First-principles data

With AMSET without the carriers' screening of phonons (r2SCAN's bands fitted to HSE06's, with spin-orbit coupling), we obtain for tetragonal ZnAl<sub>2</sub>GeN<sub>4</sub> [I-42m, no. 121] a fraction of electron scattering due to polar phonons in the pure crystal at 900 K of 96 %, an n-type power factor anisotropy at 900 K (AMSET, best-axis peak over worst-axis value at the same doping) of 1.0, a maximum n-type power factor along the best axis at 900 K (AMSET) of 6.8 μW/(cm K²), an electron conductivity σ<sub>n</sub> at 900 K (10¹⁹ electrons/cm³, AMSET) of 52 S/cm and an electron drift mobility μ computed using AMSET at a carrier density of 10¹⁹ cm⁻³ and 900 K of 32 cm2/V·s. Calculations on rhombohedral Mg<sub>2</sub>GaSbO<sub>6</sub> [R3, no. 146] with AMSET without the carriers' screening of phonons (r2SCAN's bands fitted to HSE06's, with spin-orbit coupling) yield a fraction of electron scattering due to polar phonons in the pure crystal at 900 K of 97 %, an n-type power factor anisotropy at 900 K (AMSET, best-axis peak over worst-axis value at the same doping) of 1.2, a maximum n-type power factor along the best axis at 900 K (AMSET) of 2.6 μW/(cm K²), an electron conductivity σ<sub>n</sub> at 900 K (10¹⁹ electrons/cm³, AMSET) of 17 S/cm and an electron drift mobility μ computed using AMSET at a carrier density of 10¹⁹ cm⁻³ and 900 K of 11 cm2/V·s. Calculations on rock-salt strontium telluride with AMSET without the carriers' screening of phonons (r2SCAN's bands fitted to HSE06's, with spin-orbit coupling) yield a fraction of electron scattering due to polar phonons in the pure crystal at 900 K of 96 %, an n-type power factor anisotropy at 900 K (AMSET, best-axis peak over worst-axis value at the same doping) of 1.0, a maximum n-type power factor along the best axis at 900 K (AMSET) of 13.3 μW/(cm K²), an electron conductivity σ<sub>n</sub> at 900 K (10¹⁹ electrons/cm³, AMSET) of 19 S/cm and an electron drift mobility μ computed using AMSET at a carrier density of 10¹⁹ cm⁻³ and 900 K of 12 cm2/V·s. Calculations on rhombohedral Sc<sub>3</sub>GaO<sub>6</sub> [R-3, no. 148] with AMSET without the carriers' screening of phonons (r2SCAN's bands fitted to HSE06's, with spin-orbit coupling) yield a fraction of electron scattering due to polar phonons in the pure crystal at 900 K of 96 %, an n-type power factor anisotropy at 900 K (AMSET, best-axis peak over worst-axis value at the same doping) of 1.2, a maximum n-type power factor along the best axis at 900 K (AMSET) of 3.1 μW/(cm K²), an electron conductivity σ<sub>n</sub> at 900 K (10¹⁹ electrons/cm³, AMSET) of 1 S/cm and an electron drift mobility μ computed using AMSET at a carrier density of 10¹⁹ cm⁻³ and 900 K of 1 cm2/V·s. With AMSET without the carriers' screening of phonons (r2SCAN's bands fitted to HSE06's, with spin-orbit coupling), we obtain for scheelite-type strontium tungstate a fraction of electron scattering due to polar phonons in the pure crystal at 900 K of 98 %, an n-type power factor anisotropy at 900 K (AMSET, best-axis peak over worst-axis value at the same doping) of 3.0, a maximum n-type power factor along the best axis at 900 K (AMSET) of 1.6 μW/(cm K²), an electron conductivity σ<sub>n</sub> at 900 K (10¹⁹ electrons/cm³, AMSET) of 0.00 S/cm and an electron drift mobility μ computed using AMSET at a carrier density of 10¹⁹ cm⁻³ and 900 K of 0.0 cm2/V·s. Calculations on triclinic Bi<sub>3</sub>SbO<sub>7</sub> [P-1, no. 2] with AMSET without the carriers' screening of phonons (r2SCAN's bands fitted to HSE06's, with spin-orbit coupling) yield a fraction of electron scattering due to polar phonons in the pure crystal at 900 K of 98 %, an n-type power factor anisotropy at 900 K (AMSET, best-axis peak over worst-axis value at the same doping) of 3.4, a maximum n-type power factor along the best axis at 900 K (AMSET) of 3.2 μW/(cm K²), an electron conductivity σ<sub>n</sub> at 900 K (10¹⁹ electrons/cm³, AMSET) of 2 S/cm and an electron drift mobility μ computed using AMSET at a carrier density of 10¹⁹ cm⁻³ and 900 K of 1 cm2/V·s. With AMSET without the carriers' screening of phonons (r2SCAN's bands fitted to HSE06's, with spin-orbit coupling), we obtain for tetragonal Sc<sub>2</sub>MoO<sub>6</sub> [P4<sub>2</sub>/mnm, no. 136] a fraction of electron scattering due to polar phonons in the pure crystal at 900 K of 99 %, an n-type power factor anisotropy at 900 K (AMSET, best-axis peak over worst-axis value at the same doping) of 1.7, a maximum n-type power factor along the best axis at 900 K (AMSET) of 3.0 μW/(cm K²), an electron conductivity σ<sub>n</sub> at 900 K (10¹⁹ electrons/cm³, AMSET) of 1 S/cm and an electron drift mobility μ computed using AMSET at a carrier density of 10¹⁹ cm⁻³ and 900 K of 1 cm2/V·s. With AMSET without the carriers' screening of phonons (r2SCAN's bands fitted to HSE06's, with spin-orbit coupling), we obtain for monoclinic Zn<sub>5</sub>In<sub>2</sub>Te<sub>8</sub> [C2, no. 5] (temperature: 900, bands: hse06, carriers: electrons, doping: 19) a fraction of electron scattering due to polar phonons in the pure crystal at 900 K of 88 %, a Fröhlich scattering rate for electrons in the pristine material at 900 K of 133.7 per ps, an electron conductivity σ<sub>n</sub> at 900 K (10¹⁹ electrons/cm³, AMSET) of 34 S/cm and a S (AMSET, n<sub>e</sub> = 10¹⁹ cm⁻³, T = 900 K) of -359 uV/K. Calculations on stannite-type CuZn<sub>2</sub>GaS<sub>4</sub> with AMSET without the carriers' screening of phonons (r2SCAN's bands fitted to HSE06's, with spin-orbit coupling) yield a fraction of electron scattering due to polar phonons in the pure crystal at 900 K of 93 %, an n-type power factor anisotropy at 900 K (AMSET, best-axis peak over worst-axis value at the same doping) of 1.0, a maximum n-type power factor along the best axis at 900 K (AMSET) of 5.4 μW/(cm K²), an electron conductivity σ<sub>n</sub> at 900 K (10¹⁹ electrons/cm³, AMSET) of 76 S/cm and an electron drift mobility μ computed using AMSET at a carrier density of 10¹⁹ cm⁻³ and 900 K of 48 cm2/V·s. Calculations on α′-gallium sesquisulfide [Cc, no. 9] with AMSET without the carriers' screening of phonons (r2SCAN's bands fitted to HSE06's, with spin-orbit coupling) yield a fraction of electron scattering due to polar phonons in the pure crystal at 900 K of 94 %, an n-type power factor anisotropy at 900 K (AMSET, best-axis peak over worst-axis value at the same doping) of 2.2, a maximum n-type power factor along the best axis at 900 K (AMSET) of 4.7 μW/(cm K²), an electron conductivity σ<sub>n</sub> at 900 K (10¹⁹ electrons/cm³, AMSET) of 28 S/cm and an electron drift mobility μ computed using AMSET at a carrier density of 10¹⁹ cm⁻³ and 900 K of 18 cm2/V·s. With AMSET without the carriers' screening of phonons (r2SCAN's bands fitted to HSE06's, with spin-orbit coupling), we obtain for CaCd2Se3 [Imm2] a fraction of electron scattering due to polar phonons in the pure crystal at 900 K of 94 %, an n-type power factor anisotropy at 900 K (AMSET, best-axis peak over worst-axis value at the same doping) of 1.4, a maximum n-type power factor along the best axis at 900 K (AMSET) of 4.7 μW/(cm K²), an electron conductivity σ<sub>n</sub> at 900 K (10¹⁹ electrons/cm³, AMSET) of 48 S/cm and an electron drift mobility μ computed using AMSET at a carrier density of 10¹⁹ cm⁻³ and 900 K of 30 cm2/V·s. Calculations on triclinic ZnSnF<sub>4</sub> [P-1, no. 2] with AMSET without the carriers' screening of phonons (r2SCAN's bands fitted to HSE06's, with spin-orbit coupling) yield a fraction of electron scattering due to polar phonons in the pure crystal at 900 K of 99 %, an n-type power factor anisotropy at 900 K (AMSET, best-axis peak over worst-axis value at the same doping) of 2.5, a maximum n-type power factor along the best axis at 900 K (AMSET) of 3.0 μW/(cm K²), an electron conductivity σ<sub>n</sub> at 900 K (10¹⁹ electrons/cm³, AMSET) of 3 S/cm and an electron drift mobility μ computed using AMSET at a carrier density of 10¹⁹ cm⁻³ and 900 K of 2 cm2/V·s. Calculations on triclinic La<sub>4</sub>In<sub>4</sub>O<sub>11</sub> [P1, no. 1] with AMSET without the carriers' screening of phonons (r2SCAN's bands fitted to HSE06's, with spin-orbit coupling) yield a fraction of electron scattering due to polar phonons in the pure crystal at 900 K of 94 %, an n-type power factor anisotropy at 900 K (AMSET, best-axis peak over worst-axis value at the same doping) of 95.3, a maximum n-type power factor along the best axis at 900 K (AMSET) of 6.8 μW/(cm K²), an electron conductivity σ<sub>n</sub> at 900 K (10¹⁹ electrons/cm³, AMSET) of 3 S/cm and an electron drift mobility μ computed using AMSET at a carrier density of 10¹⁹ cm⁻³ and 900 K of 2 cm2/V·s. Calculations on ilmenite zinc metastannate with AMSET without the carriers' screening of phonons (r2SCAN's bands fitted to HSE06's, with spin-orbit coupling) yield a fraction of electron scattering due to polar phonons in the pure crystal at 900 K of 99 %, an n-type power factor anisotropy at 900 K (AMSET, best-axis peak over worst-axis value at the same doping) of 1.1, a maximum n-type power factor along the best axis at 900 K (AMSET) of 2.7 μW/(cm K²), an electron conductivity σ<sub>n</sub> at 900 K (10¹⁹ electrons/cm³, AMSET) of 31 S/cm and an electron drift mobility μ computed using AMSET at a carrier density of 10¹⁹ cm⁻³ and 900 K of 19 cm2/V·s. With AMSET without the carriers' screening of phonons (r2SCAN's bands fitted to HSE06's, with spin-orbit coupling), we obtain for galenobismutite (PbBi<sub>2</sub>S<sub>4</sub>) a fraction of electron scattering due to polar phonons in the pure crystal at 900 K of 94 %, an n-type power factor anisotropy at 900 K (AMSET, best-axis peak over worst-axis value at the same doping) of 30.2, a maximum n-type power factor along the best axis at 900 K (AMSET) of 7.7 μW/(cm K²), an electron conductivity σ<sub>n</sub> at 900 K (10¹⁹ electrons/cm³, AMSET) of 11 S/cm and an electron drift mobility μ computed using AMSET at a carrier density of 10¹⁹ cm⁻³ and 900 K of 7 cm2/V·s. With AMSET without the carriers' screening of phonons (r2SCAN's bands fitted to HSE06's, with spin-orbit coupling), we obtain for alpha-stannous tungstate a fraction of electron scattering due to polar phonons in the pure crystal at 900 K of 89 %, an n-type power factor anisotropy at 900 K (AMSET, best-axis peak over worst-axis value at the same doping) of 49.9, a maximum n-type power factor along the best axis at 900 K (AMSET) of 6.2 μW/(cm K²), an electron conductivity σ<sub>n</sub> at 900 K (10¹⁹ electrons/cm³, AMSET) of 2 S/cm and an electron drift mobility μ computed using AMSET at a carrier density of 10¹⁹ cm⁻³ and 900 K of 1 cm2/V·s.